At the PET-OMat-S (machine-learned potential) level, ordered Si2.5Ge0.5C2 in Imm2 shows a bulk modulus of 163 GPa. At the LDA level, Pb2ZrSnO6 in Pmm2 shows a calculated band gap of 2.25 eV. According to HSEsol, a 2D sheet of ordered Sn0.5Ge0.5S2 has an ionization energy of 7.19 eV. At the LDA level, SnMoSe4 in P3m1 (remark: doubtful: it includes the strain energy of another functional's geometry) shows a formation energy of -0.28 eV per atom. According to SevenNet-l3i5 (machine-learned potential), W4TaN5 in I4/m (under 3 GPa) has a volume of 10.5 Å³ per atom. According to HSE06@PBE, Ge3Si3N8 in Cc (+3% biaxial strain in the (010) plane) has a calculated smallest direct gap of 4.327 eV. At the LDA level, Sc2InN3 in I4/mmm shows a calculated smallest direct gap of 0.396 eV. According to GGA-PBE, titanium orthosilicate (TiSiO4) in Pmma (+0.75% equibiaxial strain in (001)) has a longest distance from Si to its first shell of neighbours of 1.636 Å and a strain normal to the (001) plane of -1.088 %. At the SevenNet-l3i5 (machine-learned potential) level, Ga3AlN4 in Pm shows a shear modulus (Hill average) of 98.80 GPa, a Young's modulus (Hill average) of 249.8 GPa, a Poisson's ratio (Hill average) of 0.264, a Vickers hardness (empirical estimate) of 14.92 GPa, a longitudinal speed of sound in a polycrystal of 7.629 km/s and a transverse speed of sound in a polycrystal of 4.319 km/s. When Nb2O5 (phase not stated) is measured, the band gap is 3.48 eV. At the HSE06@PBE level, niobium pentoxide (Nb2O5) in Cmmm shows a calculated band gap of 3.41 eV. At the GGA-PBEsol level, Pb2CuWO6 in I4/m (uniaxially strained by +1% along [001]) shows a density of states within about 0.2 eV of the Fermi level of 0.123 states/eV per atom, a spin polarisation near the Fermi level of 44.83 %, a largest spin moment on one atom of 0.458 μB, an energy relative to the unstrained cell of 0.357 meV/atom and a uniaxial stress, positive in tension of 0.907 GPa. At the GGA-PBE level, Hf2Ti2CN3 in Cm (+1.6% equibiaxial strain in (001)) shows a volume of 11.1 Å³ per atom.